Calculated properties

| crystal | symmetry | system | method | energy of formation [eV per atom] | experiment |
|---|---|---|---|---|---|
| HgSb2S4 | C2/m | - | r²SCAN+rVV10 | -0.25 | - |
| ScNbB4 | Cmcm | - | r2SCAN | -0.97 | - |
| rubidium rhodium phosphide (RbRhP) | P4/nmm | - | r²SCAN+rVV10 | -0.70 | - |
| SiPCl | P-3m1 | - | r²SCAN+rVV10 | -0.71 | - |
| ordered Cd₀.₂₅Zn₀.₇₅O | Pmn2₁ | - | r²SCAN+rVV10 | -1.54 | - |
| AsKSe₂ | Ama2 | - | r²SCAN+rVV10 | -0.68 | - |
| Li-Nb-Rh-Tl compound LiNbRhTl | F4̄3m | - | r2SCAN | -0.22 | - |
| K-Pd-In compound KPd₂In | Pnma | no spin | r2SCAN | -0.27 | - |
| Rh-Zn-Al compound Rh₃ZnAl₂ | P3̄m1 | - | r2SCAN | -0.98 | - |
| strontium promethium aluminum oxide (Sr₂PmAlO₅) | P4mm | - | r2SCAN | -3.35 | - |
| lithium barium bromide (LiBaBr₃) | Ama2 | - | r²SCAN+rVV10 | -2.21 | - |
| lead zirconium iodide (PbZrI₆) | R3 | - | rev-vdW-DF2 | -0.81 | - |
| BrClNbO | C2/c | - | r2SCAN | -1.93 | - |
| SrCa2MoO6 | R3 | no spin | r2SCAN | -2.86 | - |
| CH₂ | Pnma | - | r2SCAN | -0.18 | - |
| Cl₂O₁₁Te₄Zr₂ | P1̄ | - | r²SCAN+rVV10 | -1.96 | - |
| Zr-Os-Pb compound Zr₆OsPb₂ | Cmcm | - | r2SCAN | -0.24 | - |
| Li-Pt-Be-Zn compound LiPt₃BeZn | P3m1 | - | r2SCAN | -0.67 | - |
| Li3In3Mo2O12 | R3 | - | r2SCAN | -2.03 | - |
| CO₅Pb₃ | Pnma | - | r2SCAN | -1.39 | formation enthalpy -273 kcal/mol, or -1.32 eV/atom (298 K) |
| B₂F₇Rb | P1 | - | r²SCAN+rVV10 | -3.16 | - |
| strontium copper beryllium arsenide (Sr₃Cu₂Be₂As₄) | P3̄m1 | - | r2SCAN | -0.82 | - |
| NiAlSi2 | P3m1 | - | r²SCAN+rVV10 | -0.38 | - |
| platinum thallium phosphide (Pt₃TlP) | P4mm | - | PBEsol | -0.36 | - |
| Mo-Ni-Al compound MoNi₅Al₆ | P4/mmm | - | r2SCAN | -0.58 | - |
| Sc-Tc-In compound Sc₂TcIn | Fm3̄m | - | r2SCAN | -0.37 | - |
| BeClI | Ima2 | - | r²SCAN+rVV10 | -1.15 | - |
| copper hafnium telluride (Cu₂HfTe₃) | C2/m | - | r2SCAN | -0.56 | - |
| H₂O₃V | Pmc2₁ | - | r²SCAN+rVV10 | -1.87 | - |
| cesium lithium hafnium selenide (CsLiHfSe₃) | Cmcm | - | r²SCAN+rVV10 | -1.58 | - |
| thallium platinum bromide (Tl₂PtBr₄) | I4/m | - | rev-vdW-DF2 | -0.49 | - |
| CaPtBi | F-43m | - | PBEsol | -0.75 | - |